First-principles data

When Ti on the Al site at the coincidence interface between RuAl(110) and Ta-terminated TaN(0001) in the WC structure (area per solute 1.51 nm², supercell with 6:10 surface cells, rotation angle 24.7°, in-plane strains in TaN of 1.6% and -0.5%) is calculated with RPBE (remark: not checked against measurements; an idealized interface, with no sites tried inside the TaN), the minimum segregation energy over all sites, relative to a substitutional site in bulk RuAl (negative if bound) is 0.00 eV.

We ran DFT-PBEsol on Cu-for-Ru substitution at the coincidence-site-lattice interface of RuAl(110) with O-terminated α-quartz SiO₂(0001) (area per solute 1.26 nm², supercell with 10:6 surface cells, rotation angle 0°, in-plane strains in SiO₂ of 1.1% and -1%) (remark: not checked against measurements; an idealized interface, with no sites tried inside the SiO2; the partner has distorted; the interface was relaxed in a higher electronic state) and found that its minimum segregation energy over all sites, relative to a substitutional site in bulk RuAl (negative if bound) is -1.15 eV.